{"compound": "Ti5O8", "space_group": "#8", "method": "r2SCAN meta-GGA", "formation energy [eV/atom]": -3.16}
{"compound": "K5MnZrTaO5F6(001)", "space_group": "#129", "method": "r²SCAN+U+rVV10", "surface energy [J/m2]": 0.30}
{"compound": "Ni2Be3Si", "space_group": "#156", "method": "r2SCAN meta-GGA", "shear modulus [GPa]": 71, "Young's modulus [GPa]": 189}
{"compound": "BaSbF5", "space_group": "#57", "system": "gap: G0W0", "method": "the Bethe-Salpeter equation (on r²SCAN's bands, from G0W0's gap)", "calculated photon energy of the first bright exciton (counted from G0W0's gap) [eV]": 6.91}
{"compound": "Be3GeP2S2", "space_group": "#115", "method": "evGW0", "calculated band gap [eV]": 3.11}
{"compound": "K2MgGa3F12", "space_group": "#224", "method": "r2SCAN meta-GGA", "formation energy [eV/atom]": -2.96}
{"compound": "SnO2", "space_group": "C2/m", "method": "r2SCAN meta-GGA", "formation energy [eV/atom]": -1.82, "measured": "SnO2 (rutile, P42/mnm): formation enthalpy -138.8 kcal/mol, or -2.006 eV/atom"}
{"compound": "BeGeAs2", "space_group": "I-42d", "method": "derived from AMSET without the carriers' screening of phonons (r²SCAN's bands fitted to HSE06's, with spin-orbit coupling), and from the phonons' Boltzmann equation (r²SCAN)", "peak figure of merit with electrons at 600 K for the lattice scaled from 300 K": 0.090}
{"compound": "Mg2GaAsN4", "space_group": "#82", "system": "temperature: 300", "method": "Boltzmann equation in PET-MAD, on a structure that the potential relaxed and DFT didn't", "mean lattice thermal conductivity at 300 K by the Boltzmann equation in a learned potential [W/(m K)]": 54.81, "lattice thermal conductivity in its best direction at 300 K by the Boltzmann equation in a learned potential [W/(m K)]": 58.38, "lattice thermal conductivity in its worst direction at 300 K by the Boltzmann equation in a learned potential [W/(m K)]": 53.03, "ratio of the best direction's lattice thermal conductivity to the worst's at 300 K by the Boltzmann equation in a learned potential": 1.10, "mean lattice thermal conductivity with one isotope of each element at 300 K by the Boltzmann equation in a learned potential [W/(m K)]": 57.13, "mean width of the phonons, as a share of their frequency, at 300 K by the Boltzmann equation in a learned potential [%]": 0.42}
{"compound": "LiTb4Ga6Al6", "space_group": "#229", "method": "PBEsol, at 300 K with vibrations", "volume at 300 K with vibrations by PBEsol [Å³ per atom]": 18.74}
{"compound": "AgBS2", "space_group": "#46", "method": "r²SCAN+rVV10", "bulk modulus [GPa]": 58}
{"compound": "W4FeB4", "space_group": "#38", "method": "Meep, on r²SCAN", "contrast of the mask's dense lines [%]": 95.4, "mask's difference in best focus between two pitches [nm]": 5.4}
{"compound": "delta′-LiAl3", "space_group": "Pm-3m", "method": "r2SCAN meta-GGA", "density [g/cm³]": 2.28, "energy above competing phases [meV/atom]": 12, "cohesive energy [eV/atom]": 3.17, "states at Fermi level [per eV per atom]": 0.30}
{"compound": "Nd2BeO4", "space_group": "#33", "method": "r2SCAN meta-GGA", "volume [Å³/atom]": 12.1}
{"compound": "Sr2AuO3", "space_group": "#12", "method": "r²SCAN with independent particles and HSE06's gap, at 589 nm", "birefringence at 589 nm, if that lies below the direct gap": 1.720, "refractive index at 589 nm, if that lies below the direct gap": 2.95}
{"compound": "V3P5", "space_group": "#8", "method": "r2SCAN meta-GGA", "net magnetic moment [μB/atom]": 0.00}
{"compound": "TiMoRe2", "space_group": "#123", "method": "r2SCAN meta-GGA", "volume [Å³/atom]": 15.1}
{"compound": "GaTaO4 (gallium orthotantalate)", "space_group": "#30", "method": "an optimally tuned hybrid (PBE-based)", "tuned share of exact exchange at short range [%]": 24.1, "spread of the Wannier function that it's tuned on [Å²]": 1.08}
{"compound": "Tb5Fe12Sb7", "space_group": "P4/mmm", "method": "r2SCAN meta-GGA", "formation energy [eV/atom]": -0.52}
{"compound": "MoBO3", "space_group": "P63/m", "method": "r²SCAN+U", "net magnetic moment [μB/atom]": 0.00}
{"compound": "CsInTe2", "space_group": "I4/mcm", "method": "r²SCAN+rVV10", "shear modulus [GPa]": 12, "Young's modulus [GPa]": 29}
{"compound": "La3Pd3Se4", "space_group": "#220", "method": "r2SCAN meta-GGA", "formation energy [eV/atom]": -1.47}
{"compound": "Ca5Sm2Rh", "space_group": "C2/m", "system": "(40-1) surface", "method": "DFT (PBEsol)", "surface energy [J/m2]": 0.52}
{"compound": "PbBe15O16", "space_group": "#143", "system": "temperature: 300", "method": "Boltzmann equation in r²SCAN", "mean lattice thermal conductivity in r2SCAN at 300 K [W/(m K)]": 12.07, "lattice thermal conductivity in its worst direction at 300 K by the Boltzmann equation in r2SCAN [W/(m K)]": 5.17, "ratio of the best direction's lattice thermal conductivity to the worst's at 300 K by the Boltzmann equation in r2SCAN": 3.01, "mean width of the phonons, as a share of their frequency, in r2SCAN at 300 K [%]": 0.9, "share of the lattice thermal conductivity that is tunnelling between modes at 300 K by the Boltzmann equation in r2SCAN [%]": 7.22}
{"compound": "Mg3SiB4", "space_group": "#187", "method": "r2SCAN meta-GGA", "net magnetic moment [μB/atom]": 0.00}
{"compound": "SOF2 (thionyl difluoride)", "space_group": "#14", "system": "(20-1) surface", "method": "r²SCAN+rVV10", "surface energy [J/m2]": 0.15}
{"compound": "KBiTa4O4F16", "space_group": "#34", "method": "r²SCANh", "net magnetic moment [μB/atom]": 0.00}
{"compound": "Zr5NbN6", "space_group": "C2/m", "method": "r2SCAN meta-GGA", "logarithmic mean energy of the phonons that couple in r2SCAN [meV]": 20.0, "London penetration depth without defects [nm]": 46, "coherence length without defects in r2SCAN [nm]": 21, "spread of the superconducting gap over the Fermi surface in r2SCAN [%]": 34, "product of λ and the phonons' mean square energy in r2SCAN [meV²]": 1197}
{"compound": "Be5Te4S", "space_group": "I-4", "method": "r²SCAN+rVV10", "formation energy [eV/atom]": -0.58}
{"compound": "Mg4NiO5", "space_group": "#166", "system": "temperature: 300", "method": "r²SCAN+U", "remark": "without scattering by spins", "lattice thermal conductivity in its best direction at 300 K by the Boltzmann equation in r2SCAN+U [W/(m K)]": 24.94, "mean lattice thermal conductivity with one isotope of each element at 300 K by the Boltzmann equation in r2SCAN+U [W/(m K)]": 22.88, "lattice thermal conductivity along a at 300 K by the Boltzmann equation in r2SCAN+U [W/(m K)]": 24.94, "lattice thermal conductivity along b at 300 K by the Boltzmann equation in r2SCAN+U [W/(m K)]": 24.94, "lattice thermal conductivity along c at 300 K by the Boltzmann equation in r2SCAN+U [W/(m K)]": 13.05}
{"compound": "Ra2SrMoO6", "space_group": "#87", "method": "r²SCAN+U, harmonic", "mean frequency of Sr's vibrations by r2SCAN+U [cm⁻¹]": 168}
{"compound": "HP-bismuth sesquioxide(11-20)", "method": "r²SCAN+rVV10", "surface energy [J/m2]": 0.70}